Calculated properties

Compound & Symmetry & Functional & Result \\
\hline
ZrTeSe$_4$ & C2/m & r²SCAN+rVV10 & energy cost of exfoliation per unit area (ΔE$_{exf}$) 18.2 meV/Å^2; exfoliation energy per atom 80 meV/atom; monolayer IP 5.86 eV \\
zirconium tantalum telluride ZrTaTe$_4$ & C2/m & r²SCAN+rVV10 & energy cost of exfoliation per unit area (ΔE$_{exf}$) 22.7 meV/Å^2; exfoliation energy per atom 96 meV/atom; interlayer binding energy for an energetically more favourable stacking 23.1 meV/Å^2; single-layer electronic density of states at the Fermi energy 0.46 per eV per atom; work function of the layer 4.65 eV \\